Computed values

Formula & Symmetry & Case & Functional & Remark & Net magnetic moment [μB per atom] \\
\hline
MnPbPd$_2$ & Fm$\bar{3}$m, #225 & +1.2% equibiaxial strain in (001) & r2SCAN+SOC & - & 1.12 \\
Al$_3$VZr$_2$ & R$\bar{3}$m, #166 & uniaxially strained by +2.4% along [0001], zero transverse strain & r²SCAN & - & 0.22 \\
Ni$_2$O$_4$Sn & Fd$\bar{3}$m, #227 & - & r2SCAN+rVV10 & not the ground state & 0.57 \\
Co$_2$MnPd & P4mm, #99 & - & vdW-DF-cx & - & 1.81 \\
CaO$_4$Ru & I4$_1$/a, #88 & - & PBEsol+SOC & - & 0.00 \\
F$_6$PdRu & R$\bar{3}$, #148 & -1% equibiaxial strain in (0001) & PBEsol+SOC & doubtful: a missing or small moment may come from starting with too little spin, or none & 0.19 \\
Ce$_3$Li$_2$NaS$_6$ & C2/m, #12 & - & AM05 & - & 0.25 \\
Cu$_2$Hf$_3$Zn & P4/mmm, #123 & - & AM05 & - & 0.10 \\